Q: What does r2SCAN give for Si-site As at the commensurate tetragonal MoSi2(110)/TiN(111) heterointerface, Ti-terminated on the TiN side (most stable site, one solute atom per 0.71 nm², matched at 4:9 surface cells, rotated by 0.1°, TiN strained by 0.9% and 0.6%) (remark: an idealized interface, with no sites tried inside the TiN)?
A: The shortest As-Ti distance from the solute is 2.44 Å, the shortest As-Mo distance from the solute is 2.51 Å, the shortest As-Si distance from the solute is 2.57 Å, the Bader charge of the As solute is -0.76 e and the Voronoi volume of the As solute is 13.7 Å³.

Q: What does rev-vdW-DF2 give for the reaction RuO3* → RuO2* + O* on Ru(0001) precovered with 3.9 C per nm² (1.02 nm² cell) (remark: the search may have missed a lower arrangement of the layer)?
A: The Ru-O distance in the transition state (breaking bond) is 2.33 Å, the magnitude of the transition state's imaginary frequency (rigid slab) is 191 cm-1, the net Bader charge on the adsorbate in the transition state is -0.83 e and the zero-point correction to the forward barrier is -0.03 eV.

Q: What does r2SCAN+rVV10//rev-vdW-DF2 give for the reaction Zn(C2H5)Cl* → ZnCl* + C2H5* on Ni(111) (remark: the same calculation in rev-vdW-DF2 missed its lab check; only an estimate, as no saddle converged; a reactant or product has no intact minimum)?
A: The energy of the transition state relative to the gas-phase reactant is -1.43 eV.

Q: What does rev-vdW-DF2 give for the reaction ring-C6* → chain-C6* on Al-terminated θ-CuAl2(001) (chain-C6: a chain of bare carbon atoms, ring-C6: a ring of bare carbon atoms) (remark: this method missed its lab check; the surface itself rearranges)?
A: The activation barrier from the adsorbed reactant is 1.25 eV.

Q: What does HSE06 give for a defect pair of gallium at a substitutional site and zinc at a substitutional site in c-Si (charge 0, spin 1/2, about Cs symmetry, nucleus: Si with 3 Si at 2.34 to 2.37 Å and 1 Ga at 2.38 Å, 4.53 Å from the atom with the most spin, mean of 2 alike) (remark: probably depends on the cell's size; the isotropic part lacks core polarization)?
A: The isotropic ²⁹Si hyperfine coupling a is -3.08 MHz and the axial ²⁹Si hyperfine coupling b (A∥ = a + 2b) is -2.92 MHz.

Task: estimate the r2SCAN+rVV10 result for one Ar atom in amorphous Si3N4 (at one cell's lowest site, centred 2.55 Å from the nearest atom of the undisturbed glass, closest contact Ar to N 2.68 Å, at rest) (remark: a learned potential made the glass).
Answer: harmonic wavenumber of the guest with the glass held still (highest mode) 250 cm-1, harmonic wavenumber of the guest with the glass held still (2nd highest mode) 210 cm-1 and harmonic wavenumber of the guest with the glass held still (3rd highest mode) 130 cm-1

Task: estimate the HISS result for a defect pair of tin replacing hafnium and an oxygen vacancy defect in baddeleyite-type HfO2 (on the O site with 3 Hf neighbours at a mean 2.08 Å, net spin 0 μB at charge +2 and 1 μB at charge +1, in a metastable form at charge +1) (remark: one charge is never the lowest (negative U); the host also self-traps holes; such barriers missed their lab check, and real ones can be far lower).
Answer: classical capture barrier from the configuration-coordinate curves (hole capture at charge +1) 1.14 eV and Marcus capture barrier (hole capture at charge +1) 0.84 eV

Task: estimate the r2SCAN on r2SCAN+rVV10 geometries result for a vacuum-separated ZrO2 (010) slab containing 4 cation layers and constructed from the monoclinic structure (space group P21/c) (bare) (remark: not checked against measurements; the film left that phase as it relaxed, and what it became depends on the search).
Answer: excess energy per surface area (mean of both faces, relative to the crystal) 1.180 J/m², energy relative to the bulk monoclinic (P21/c) phase 493.5 meV per cation and magnitude of the difference between its faces' vacuum levels 0.00 eV

Q: What does CCSD(T)//ωB97X-D3(BJ) give for the gas-phase dissociation phenol → Ph + OH (remark: not checked against measurements)?
A: The bond dissociation energy at 0 K is 4.73 eV.

Q: What does harmonic transition-state theory on RPBE//rev-vdW-DF2 give for the HF* + O* -> OH* + F* step on the W(110) slab?
A: The log10 of the forward rate constant in s⁻¹ (200 °C, per site at unit coverages) is 10.6, the log10 of the forward rate constant in s⁻¹ (300 °C, per site at unit coverages) is 10.8, the log10 of the forward rate constant in s⁻¹ (400 °C, per site at unit coverages) is 10.9 and the log10 of the backward rate constant in s⁻¹ (300 °C, per site at unit coverages) is 11.0.

Q: What does r2SCAN give for an O atom (bonded to 1 In and 3 Zn; 3.35 Å from the defect) at interstitial H (charge +1; as a hydroxyl; nearest metals Zn at 2.3 Å, Zn at 2.5 Å, In at 2.7 Å, Zn at 2.7 Å and In at 2.9 Å) in indium zinc oxide (amorphous, 1 In per 1 Zn) (remark: not checked against measurements; a learned potential made the glass; includes a lasting rearrangement of the glass; without the cell's charged background, about 0.2 eV higher per unit of positive charge; with the core hole its sign may differ)?
A: The initial-state O 1s binding-energy shift (relative to its element's mean in the defect-free film) is 0.05 eV and the initial-state O 1s binding-energy shift (relative to the same atom without the defect) is 0.08 eV.

Q: What does harmonic transition-state theory on optB88-vdW//rev-vdW-DF2 give for the reaction TiCpCl3* → TiCpCl2* + Cl* on Si-terminated C49-TiSi2(021) (axes a < c < b) (remark: the same calculation in rev-vdW-DF2 missed its lab check on barriers; DFT didn't follow the whole path)?
A: The log10 of the forward rate constant in s⁻¹ (200 °C) is 10.6, the log10 of the forward rate constant in s⁻¹ (300 °C) is 10.9, the log10 of the forward rate constant in s⁻¹ (400 °C) is 11.1 and the log10 of the reaction probability per collision from the gas (300 °C) is -2.0.

Task: estimate the HSE06 on r2SCAN geometries result for an O atom (bonded to 2 Ga and 1 Zn; 2.51 Å from the defect) at an O vacancy holding two H (charge 0; as two H on metals; the missing O was bonded to 3 In and 1 Ga; nearest metals Ga at 1.7 Å, In at 2.1 Å, In at 2.3 Å, In at 2.6 Å and Zn at 3.4 Å) in amorphous InGaZnO4 (remark: such values missed their lab check; a learned potential made the glass).
Answer: quadrupole coupling C_Q of ¹⁷O 5.51 MHz

Q: What does r2SCAN give for As on Si's site next to N on O's site in α-quartz SiO2 (P3221) (charge +1, C1 symmetry, atom: the defect's N, with 1 Si and 1 As as neighbours)?
A: The bond angle Si-N-As is 129 degrees.

Q: What does r2SCAN+rVV10 give for free-standing wz-AlN(0001) (bulk space group P6_3mc, thickness of 10 cation layers) (2×2 cell, with 3 × (OH⁻ added on the positive face and H⁺ added on the negative face) per 33 Å² cell) (remark: not checked against measurements)?
A: The spacing between cation layers 1 and 2 (counted from the polarization's positive face) is 2.698 Å, the spacing between cation layers 2 and 3 (counted from the polarization's positive face) is 2.490 Å, the spacing between cation layers 3 and 4 (counted from the polarization's positive face) is 2.495 Å, the spacing between cation layers 4 and 5 (counted from the polarization's positive face) is 2.495 Å, the spacing between cation layers 5 and 6 (counted from the polarization's positive face) is 2.494 Å and the spacing between cation layers 6 and 7 (counted from the polarization's positive face) is 2.495 Å.

Task: estimate the HSE06-D3(BJ)//r2SCAN+rVV10 result for the reaction GeCl4(g) → GeCl3* + Cl* (dissociative adsorption; GeCl3 goes to the Ge atom and Cl to the Si atom) at the two atoms of one dimer (bare Si and bare Ge) on otherwise H-passivated Si(001)-2×1 surface (2.36 nm² cell) (remark: r2SCAN+rVV10 missed its lab check on barriers).
Answer: activation barrier (from the adsorbed state) 0.12 eV, transition-state energy (relative to the separated reactants) -0.46 eV, reverse barrier 2.83 eV and overall barrier (largest rise from any state to a later one) 0.12 eV

Q: What does PBEsol on r2SCAN geometries give for the recoil ejection of CuCl from the surface of pristine Cu(111) after an uptake of 1.5 Cl atoms nm⁻² (kick along the outward normal to the group CuCl as a whole with ligands that it shared with its neighbours, which has 9 Cu-Cu and 2 Cl-Cu bonds to the surface and whose Cu lies 1.84 Å below the highest atom, 0.66 nm² cell at 0 K) (remark: the same calculation in r2SCAN missed its lab check on differences between elements' cohesive energies)?
A: The frozen-atom removal energy (to take neutral CuCl far away with every atom frozen) is 5.12 eV.

Task: estimate the PBE0-D3(BJ) result for the gas-phase reaction GaMe2(NHiPr) → GaMe2(NH2) + propene.
Answer: magnitude of the transition state's imaginary frequency 1285 cm-1, C-H distance in the transition state (breaking bond) 1.663 Å, N-C distance in the transition state (breaking bond) 1.557 Å and N-H distance in the transition state (forming bond) 1.171 Å

Q: What does ωB97X-D3(BJ) give for gaseous PtH(CH3)(CO)2?
A: The dipole moment is 1.66 D.

Task: estimate the ωB97X-D3(BJ) result for the reactant-complex minimum on the gas-phase potential energy surface for the oxidative addition Co(CH2CHCH2)(CO)2 + SiH2Cl2 → Co(CH2CHCH2)(SiH2Cl)Cl(CO)2 (singlet).
Answer: Si-Cl distance (bond that the reaction breaks) 2.09 Å, Si-Cl Mayer bond order (bond that the reaction breaks) 1.07, Co-Si distance (bond that the reaction forms) 2.22 Å, Co-Si Mayer bond order (bond that the reaction forms) 0.78, Co-Cl distance (bond that the reaction forms) 3.51 Å and Co-Cl Mayer bond order (bond that the reaction forms) 0.04

Q: What does RPBE//r2SCAN+rVV10 give for the reaction HCl(g) → HCl(surface, split or whole) on initially bare bixbyite Y2O3(111) surface at an adsorbed HCl coverage of 3.1 nm⁻² (1.94 nm² cell) (remark: not checked against measurements; a rebuilt layer, which a real surface needn't reach)?
A: The mean reaction energy (from zero up to this coverage) is -2.02 eV and the mean reaction energy (from 1.5 per nm² up to this coverage) is -1.44 eV.

Task: estimate the r2SCAN ΔSCF result for a defect pair of chlorine replacing carbon and a silicon vacancy defect in 4H-SiC (4H polytype, charge -1, on the Si site with 4 C at 1.88 to 1.89 Å and the C site with 4 Si at 1.88 to 1.90 Å, atom: C with 3 Si at 1.78 to 1.79 Å, 2.1 Å from the defect) (remark: such values missed their lab check).
Answer: core-level C 1s binding-energy shift (relative to the same site in the perfect crystal) -2.27 eV, core-level C 1s binding-energy shift (relative to the mean over C's sites in the perfect crystal) -2.29 eV, initial-state part of the C 1s shift (relative to the same site in the perfect crystal) -2.06 eV and final-state (screening) part of the C 1s shift (relative to the same site in the perfect crystal) -0.21 eV

Q: What does r2SCAN give for a Zn atom (bonded to 4 O; 3.64 Å from the defect) at an O vacancy (charge 0; the missing O was bonded to 2 In and 2 Ga; nearest metals Ga at 1.5 Å, Ga at 1.9 Å, In at 2.4 Å, In at 2.5 Å and Zn at 3.5 Å) in amorphous multicomponent oxide with In, Ga and Zn cations in a mole ratio of 4:2:3 (remark: such values missed their lab check; a learned potential made the glass; it may ionize in a larger cell)?
A: The quadrupole coupling C_Q of ⁶⁷Zn is -24.3 MHz and the field-gradient asymmetry η is 0.66.

Q: What does HSE06 on r2SCAN geometries give for an In atom (bonded to 5 O at 2.06 to 2.31 Å) in indium zinc oxide (amorphous, 5 In per 1 Zn) (defect-free, quenched sample 2) (remark: such values missed their lab check, which had only other elements; a learned potential made the glass)?
A: The quadrupole coupling C_Q of ¹¹⁵In is 213 MHz.